Calculated properties

At the LDA level, Sb substituting for Ge in a sheet of GeTiO3 (25% Sb) shows a net spin magnetic moment per cell of 1 Bohr magnetons and a largest single-site spin moment (m_max) of 0.335 Bohr magnetons.
According to PBEsol, the neutral O vacancy (next to 2 Si and 1 Ti) in TiGeSi2O8 (Immm, #71) (36-atom cell) (remark: doubtful: the moment doesn't fit the electron count, so bands are partly filled on this k-mesh) has a net spin magnetic moment per cell of 0.963 Bohr magnetons and a largest single-site spin moment (m_max) of 0.259 Bohr magnetons.